{"formula": "antiparallel bilayer of GaSe-type InTe sliding from AbbA BaaB to AbbA CbbC stacking", "case": "stacking listed bottom to top, anions in uppercase", "xc": "optB86b-vdW", "remark": "not checked against measurements", "a (fixed at the monolayer value) [angstrom]": 4.310}
{"formula": "bilayer of ZrSSe (S-Zr-Se from the bottom) sliding from AbC AbC to AbC BcA stacking", "case": "stacking listed bottom to top, anions in uppercase", "xc": "rev-vdW-DF2", "remark": "not checked against measurements", "a (fixed at the monolayer value) [angstrom]": 3.713, "change in the electrostatic potential offset (upper vacuum plateau minus lower) [mV]": -59.2, "switchable 2D polarisation (half the magnitude of the change in vertical dipole per unit area) [pC/m]": 0.262}
{"formula": "a parallel bilayer of MoSi2N4 sliding from AbBcBbA BcCaCcB to AbBcBbA CaAbAaC stacking", "case": "under a vertical pressure of 4 GPa, sites lettered from the bottom, anions in capitals", "xc": "DFT (LDA)", "remark": "not checked against measurements", "a (fixed at the monolayer value) [angstrom]": 2.878, "change in the electrostatic potential offset (upper vacuum plateau minus lower) [mV]": -556.1, "switchable 2D polarisation (half the magnitude of the change in vertical dipole per unit area) [pC/m]": 2.462, "sliding activation barrier E_a [meV per unit cell]": 25.27, "area-normalized sliding barrier [meV/Å^2]": 3.522, "theoretical shear strength for interlayer slip [MPa]": 1059}
{"formula": "antiparallel bilayer of Bi2Se3 sliding from AbCaB CbAcB to AbCaB AcBaC stacking", "case": "stacking listed bottom to top, anions in uppercase", "xc": "rev-vdW-DF2", "remark": "not checked against measurements", "a (fixed at the monolayer value) [angstrom]": 4.141, "change in the electrostatic potential offset (upper vacuum plateau minus lower) [mV]": -48.6, "switchable 2D polarisation (half the magnitude of the change in vertical dipole per unit area) [pC/m]": 0.215, "C11 (2D, monolayer) [N/m]": 65.4, "C12 (2D, monolayer) [N/m]": 17.2}
{"formula": "CuInP2S6-type AgSbP2Se6 monolayer", "case": "relaxed from a polar start, dipole pointing down", "xc": "DFT-PBEsol", "remark": "not checked against measurements", "in-plane lattice constant [angstrom]": 6.542, "thickness between the outermost atomic planes [angstrom]": 3.49, "2D polarization P_z (+z upward, normal to the layers) [pC/m]": 2.21, "ΔV (vacuum above minus vacuum below) [V]": 0.250}
{"formula": "parallel bilayer of CdI2-type ZnBr2 on SnS2 sliding from AbC AbC to AbC BcA stacking", "case": "atomic planes listed from the bottom, A/B/C for anions, layers strained to share one in-plane unit cell", "xc": "r²SCAN+rVV10", "remark": "not checked against measurements", "in-plane lattice constant [angstrom]": 3.681, "biaxial strain ε applied to the SnS2 layer [%]": 0.70, "biaxial strain of the CdI2-type ZnBr2 layer [%]": -1.16, "change in the electrostatic potential offset (upper vacuum plateau minus lower) [mV]": -21.5, "switchable 2D polarisation (half the magnitude of the change in vertical dipole per unit area) [pC/m]": 0.095, "E_b in AbC AbC stacking [meV/Å^2]": 13.91}
{"formula": "CuInP2S6-type AgLaP2S6 monolayer", "case": "relaxed from a polar start, dipole pointing down", "xc": "DFT-r2SCAN", "remark": "not checked against measurements", "in-plane lattice constant [angstrom]": 6.447, "thickness between the outermost atomic planes [angstrom]": 3.36, "2D polarization P_z (+z upward, normal to the layers) [pC/m]": -1.7, "ΔV (vacuum above minus vacuum below) [V]": -0.192}
{"formula": "bilayer of H-MoSeTe (Se-Mo-Te from the bottom) on H-MoSeTe (Te-Mo-Se from the bottom) sliding from AbA BaB to AbA CbC stacking", "case": "stacking listed bottom to top, anions in uppercase", "xc": "r²SCAN+rVV10", "remark": "not checked against measurements", "a (fixed at the monolayer value) [angstrom]": 3.418, "magnitude of the electrostatic potential step across a lone H-MoSeTe layer on this lattice [V]": 0.788, "interlayer E_b (AbA BaB) [meV/Å^2]": 21.66, "interlayer sliding barrier starting from the AbA BaB configuration [meV per unit cell]": 20.50, "sliding energy barrier per unit area from AbA BaB stacking [meV/Å^2]": 2.026, "barrier to interlayer slip out of AbA CbC stacking [meV per unit cell]": 10.80}
{"formula": "a bilayer of H-WSeTe (Te-W-Se from the bottom) on H-WSeTe (Se-W-Te from the bottom) sliding from AbA BcB to AbA CaC stacking", "case": "sites lettered from the bottom, anions in capitals", "xc": "r²SCAN+rVV10", "remark": "not checked against measurements", "a (fixed at the monolayer value) [angstrom]": 3.419, "magnitude of the electrostatic potential step across a lone H-WSeTe layer on this lattice [V]": 0.748, "change in the electrostatic potential offset (upper vacuum plateau minus lower) [mV]": 57.5, "switchable 2D polarisation (half the magnitude of the change in vertical dipole per unit area) [pC/m]": 0.254, "interlayer binding energy E_b [meV/Å^2]": 21.01, "sliding activation barrier E_a [meV per unit cell]": 14.12}
{"formula": "SnSSe-on-PtSe2 bilayer, with the SnSSe layer ordered Se-Sn-S upward, going from AbC AcB to AbC BaC stacking by sliding", "case": "atomic planes listed from the bottom, A/B/C for anions, layers strained to share one in-plane unit cell", "xc": "optB86b-vdW", "remark": "not checked against measurements", "in-plane lattice constant [angstrom]": 3.729, "change in the electrostatic potential offset (upper vacuum plateau minus lower) [mV]": -209.9, "switchable 2D polarisation (half the magnitude of the change in vertical dipole per unit area) [pC/m]": 0.929}
{"formula": "parallel bilayer GaS sliding from the AbbA BccB to the AbbA CaaC configuration", "case": "ε_biaxial = +4%, registry given bottom first, anions in caps", "xc": "rev-vdW-DF2", "remark": "not checked against measurements", "strained lattice constant a (fixed at the isolated layer's value at this strain) [angstrom]": 3.744, "change in the electrostatic potential offset (upper vacuum plateau minus lower) [mV]": 1.1, "switchable 2D polarisation (half the magnitude of the change in vertical dipole per unit area) [pC/m]": 0.005, "theoretical shear strength for interlayer slip [MPa]": 328, "C11 (2D, monolayer) [N/m]": 63.8, "C12 (2D, monolayer) [N/m]": 9.9}
{"formula": "bilayer of α-In2Se3-type Al2Te3 (fourfold side down) sliding from AbBcA BcCaB to AbBcA CaAbC stacking", "case": "stacking listed bottom to top, anions in uppercase", "xc": "rev-vdW-DF2", "remark": "not checked against measurements", "a (fixed at the monolayer value) [angstrom]": 4.094}
{"formula": "4-layer GaSe slab in the AbbA/BccB/CbbC/BaaB stacking order", "case": "stacking listed bottom to top, anions in uppercase", "xc": "rev-vdW-DF2", "remark": "not checked against measurements", "a (fixed at the monolayer value) [angstrom]": 3.783, "change in electrostatic potential from the bottom vacuum to the top vacuum [mV]": -48.6, "2D polarization P_z (+z upward, normal to the layers) [pC/m]": -0.430}
{"formula": "ZrSSe on SnS2 with the S plane at the interface (S-Zr-Se upward), sliding from AbC AbC to AbC BcA stacking", "case": "atomic planes listed from the bottom, A/B/C for anions, layers strained to share one in-plane unit cell", "xc": "r²SCAN+rVV10", "remark": "not checked against measurements", "in-plane lattice constant [angstrom]": 3.692, "biaxial strain ε applied to the SnS2 layer [%]": 1.02, "biaxial strain of the ZrSSe (S-Zr-Se from the bottom) layer [%]": -1.09, "magnitude of the vacuum-level difference across a freestanding ZrSSe layer on this lattice [V]": 0.051, "change in the electrostatic potential offset (upper vacuum plateau minus lower) [mV]": 15.4, "switchable 2D polarisation (half the magnitude of the change in vertical dipole per unit area) [pC/m]": 0.068}
{"formula": "bilayer of GaSe-type Ga2SSe (Se-Ga-Ga-S from the bottom) on HfS2 sliding from AbC AbbA to AbC BccB stacking", "case": "atomic planes listed from the bottom, A/B/C for anions, layers strained to share one in-plane unit cell", "xc": "DFT (LDA)", "remark": "not checked against measurements", "in-plane lattice constant [angstrom]": 3.593, "change in the electrostatic potential offset (upper vacuum plateau minus lower) [mV]": -37.2, "switchable 2D polarisation (half the magnitude of the change in vertical dipole per unit area) [pC/m]": 0.165, "energy barrier to sliding out of AbC AbbA stacking [meV per unit cell]": 22.18, "energy barrier per interface area for sliding out of AbC AbbA stacking [meV/Å^2]": 1.984, "E_barrier for interlayer sliding out of AbC BccB stacking [meV per unit cell]": 5.35}
{"formula": "5-layer MoSe2 in AbA BcB CaC BcB AbA stacking", "case": "stacking listed bottom to top, anions in uppercase", "xc": "optB86b-vdW", "remark": "not checked against measurements", "a (fixed at the monolayer value) [angstrom]": 3.291, "change in electrostatic potential from the bottom vacuum to the top vacuum [mV]": 0.0, "2D polarization P_z (+z upward, normal to the layers) [pC/m]": 0.000}
{"formula": "bilayer of α-In2Se3-type In2S3 (fourfold side down) on α-In2Se3-type In2S3 (fourfold side up) sliding from AcBbA BcCaB to AcBbA CaAbC stacking", "case": "under a normal load of 2 GPa, stacking sequence read from the bottom, uppercase = anion", "xc": "r²SCAN+rVV10", "remark": "not checked against measurements; a layer's own planes slip at some shifts, so it may keep its form only by symmetry", "a (fixed at the monolayer value) [angstrom]": 3.868, "change in the electrostatic potential offset (upper vacuum plateau minus lower) [mV]": -54.4, "switchable 2D polarisation (half the magnitude of the change in vertical dipole per unit area) [pC/m]": 0.241}
{"formula": "WS2 (6 layers) in stacking configuration AbA→BcB→CaC→AbA→CaC→BcB", "case": "stacking listed bottom to top, anions in uppercase", "xc": "r²SCAN+rVV10", "a (fixed at the monolayer value) [angstrom]": 3.173, "change in electrostatic potential from the bottom vacuum to the top vacuum [mV]": -55.2, "2D polarization P_z (+z upward, normal to the layers) [pC/m]": -0.489}
{"formula": "a bilayer of HfSSe (S-Hf-Se from the bottom) on HfSe2 sliding from AbC AcB to AbC BaC stacking", "case": "sites lettered from the bottom, anions in capitals, strained to a common lattice", "xc": "r²SCAN+rVV10", "remark": "not checked against measurements", "in-plane lattice constant [angstrom]": 3.716, "biaxial strain ε applied to the HfSe2 layer [%]": -0.85, "biaxial strain of the HfSSe (S-Hf-Se from the bottom) layer [%]": 0.81, "magnitude of the vacuum-level difference across a freestanding HfSSe layer on this lattice [V]": 0.069, "change in the electrostatic potential offset (upper vacuum plateau minus lower) [mV]": -67.5, "switchable 2D polarisation (half the magnitude of the change in vertical dipole per unit area) [pC/m]": 0.299}
{"formula": "5-layer stack of H-MoTe2 in AbA BcB AbA BcB CaC stacking", "case": "stacking listed bottom to top, anions in uppercase", "xc": "optB86b-vdW", "remark": "not checked against measurements", "a (fixed at the monolayer value) [angstrom]": 3.518, "change in electrostatic potential from the bottom vacuum to the top vacuum [mV]": -114.1, "2D polarization P_z (+z upward, normal to the layers) [pC/m]": -1.01}
{"formula": "6-layer stack of BN in Ab Ca Ab Ca Ab Bc stacking", "case": "stacking listed bottom to top, anions in uppercase", "xc": "r²SCAN+rVV10", "a (fixed at the monolayer value) [angstrom]": 2.498, "change in electrostatic potential from the bottom vacuum to the top vacuum [mV]": 123.9, "2D polarization P_z (+z upward, normal to the layers) [pC/m]": 1.097}
{"formula": "bilayer of GaSe-type Ga2SeTe (Se-Ga-Ga-Te from the bottom) on SnSe2 sliding from AbC AccA to AbC BaaB stacking", "case": "atomic planes listed from the bottom, A/B/C for anions, layers strained to share one in-plane unit cell", "xc": "r²SCAN+rVV10", "remark": "not checked against measurements", "in-plane lattice constant [angstrom]": 3.866, "biaxial strain ε applied to the SnSe2 layer [%]": 1.31, "biaxial strain of the GaSe-type Ga2SeTe (Se-Ga-Ga-Te from the bottom) layer [%]": -1.25, "magnitude of the electrostatic potential step across a lone GaSe-type Ga2SeTe layer on this lattice [V]": 0.339, "change in the electrostatic potential offset (upper vacuum plateau minus lower) [mV]": -61.7, "switchable 2D polarisation (half the magnitude of the change in vertical dipole per unit area) [pC/m]": 0.273}
{"formula": "CuInP2S6-type CuYP2S6 monolayer", "case": "upward-pointing dipole, relaxed from a polar starting structure", "xc": "DFT-r2SCAN", "remark": "not checked against measurements; another form is lower than the polar one", "in-plane lattice constant [angstrom]": 6.235, "thickness between the outermost atomic planes [angstrom]": 3.40, "2D polarization P_z (+z upward, normal to the layers) [pC/m]": 4.7, "ΔV (vacuum above minus vacuum below) [V]": 0.531}
{"formula": "PtSSe-on-PtS2 bilayer, with the PtSSe layer ordered Se-Pt-S upward, going from AbC AcB to AbC BaC stacking by sliding", "case": "atomic planes listed from the bottom, A/B/C for anions, layers strained to share one in-plane unit cell", "xc": "DFT (LDA)", "remark": "not checked against measurements", "in-plane lattice constant [angstrom]": 3.555, "change in the electrostatic potential offset (upper vacuum plateau minus lower) [mV]": -252.6, "switchable 2D polarisation (half the magnitude of the change in vertical dipole per unit area) [pC/m]": 1.118, "E_b for sliding out of AbC AcB stacking [meV per unit cell]": 40.71, "area-normalized sliding barrier from AbC AcB stacking [meV/Å^2]": 3.719, "E_b for sliding out of AbC BaC stacking [meV per unit cell]": 21.20}